DFT results

crystal	space group	system	functional	remark	net magnetization [μB per atom]
MnTiNbAu	Cmm2	-	r²SCAN	-	0.69
SnMnBaSb	Cmcm	-	HSE	-	1.14
CuPt2Co	Pmmm	-	r²SCAN	-	0.68
VGeO4	I-4	-2% uniaxial strain along [001]	MS-PBEl	-	0.17
TiCrSi3C5	P3m1	+1% biaxial strain in the (0001) plane, other dimensions held	GGA-PBEsol	-	0.20
PtPd2MnO6	Cmmm	+0.75% biaxial strain in the (001) plane	TASK	-	0.47
FeAl	Imma	+2% biaxial strain in the (001) plane	HSE	doubtful: it relaxed to a cell whose proportions differ from the given one's by over 8%	1.27
Cs2MoOF5	I4mm	-3.6% biaxial strain in the (001) plane	r²SCAN	-	0.11
AlFePtTi	I-4m2	-	vdW-DF-cx	-	0.25
ZnFeLu2O6	R-3	-	HSE	-	0.20
Al4Co3Sc	Im-3m	-	DFT-LDA	-	0.00
CoNiO3	R-3	-	GGA-PBEsol	-	0.20